DFT results

Task: estimate the hybrid DFT (HSE06) result for cubic SnC2N4 (Pn-3m, no. 224).
Answer: lowest optical-branch frequency at the BZ center (negative for an imaginary mode) -133.8 cm-1

Q: What does r2SCAN+SOC give for tetragonal CuHg2AlS4 (I-42m, no. 121)?
A: The electron band mass is 0.12 m_e.

Q: What does optB88-vdW give for W3Rh5 (Amm2) (at 6 GPa)?
A: The computed bandgap is 0.00 eV.

Q: What does DFT-LDA give for cubic Al4SbBi3 (P-43m, no. 215) (remark: doubtful: the gap is so narrow that the bands may be inverted)?
A: The electron band mass is 0.02 m_e.

Task: estimate the DFT (PBEsol) result for LiBeP (P-6m2) (remark: without LO-TO splitting).
Answer: maximum zone-center phonon frequency (no LO-TO splitting) 705 cm-1

Task: estimate the DFT (PBEsol) result for InBN2 (P-4m2) (at 4.5 GPa) (remark: doubtful).
Answer: orientationally averaged electronic relative permittivity εr,∞ 8.090 and static refractive index n(0) averaged over directions 2.844

Q: What does SevenNet-0 (machine-learned potential) give for ZrAlC2 (P4/mmm)?
A: The arithmetic mean of the Voigt and Reuss shear moduli is 108.5 GPa, the Young's modulus E in the Hill approximation is 273.2 GPa, the second-order elastic constant C11 is 335.1 GPa, the second-order elastic constant C12 is 91.07 GPa, the second-order elastic constant C13 is 124.4 GPa and the second-order elastic constant C33 is 358.8 GPa.

Q: What does DFT (r2SCAN) give for tetragonal KAuTe2 (P4/mbm, no. 127)?
A: The volumetric mass density is 5.975 g/cm³, the average nearest-neighbor distance ⟨dNN⟩ is 2.935 angstrom, the unit-cell edge length a is 8.271 angstrom, the cell length c is 3.991 angstrom and the avg. NN distance at the Te site (2 neighbors) is 2.674 angstrom.

Q: What does DFT (PBEsol) give for hexagonal Y2NS (P63/mmc, no. 194) (remark: without LO-TO splitting)?
A: The maximum zone-center phonon frequency (no LO-TO splitting) is 401 cm-1.

Task: estimate the DFT (PBEsol) result for grumiplucite (HgBi2S4).
Answer: lowest optical-branch frequency at the BZ center (negative for an imaginary mode) 18.10 cm-1

Q: What does HISS+SOC give for SrAg2Te2 (P-3m1) (remark: doubtful: the cell is unstable against strain in DFT)?
A: The K0 is 42 GPa.

Q: What does PET-OMat-S (machine-learned potential) give for MgYScPt2 (I-4m2) (+0.5% biaxial strain in the (001) plane)?
A: The strain energy is 0.364 meV per atom and the average in-plane stress (tensile positive) is 0.548 GPa.

Task: estimate the M06-SX result for cubic TiPdNiGa (F-43m, no. 216) (on the lattice of TiPdNiAl).
Answer: electronic density of states near the Fermi level (within about 0.2 eV) 0.425 states/eV per atom and largest atomic spin magnetic moment 0.002 μB

Task: estimate the DFT (r2SCAN) result for stannite Cu2CdGeTe4 (at 2 GPa).
Answer: cell volume per atom 27.7 Å3/atom

Q: What does DFT-LDA give for rhombohedral Ti2GeC (R3m, no. 160)?
A: The cell volume per atom is 12.7 Å3/atom.

Q: What does hybrid DFT (HSE06) give for trigonal Al2BAs3 (P3m1, no. 156) (+1% biaxial strain in the (0001) plane)?
A: The computed min. direct gap is 1.117 eV.